{"compound": "gaseous SiCl3(NHtBu)", "system": "name: (tert-butylamino)trichlorosilane", "method": "CCSD(T)//ωB97X-D3(BJ)", "remark": "not checked against measurements", "vertical IE [eV]": 9.55, "adiabatic ionization energy [eV]": 8.96, "adiabatic electron affinity (AEA) [eV]": 0.16, "VDE (anion) [eV]": 2.36}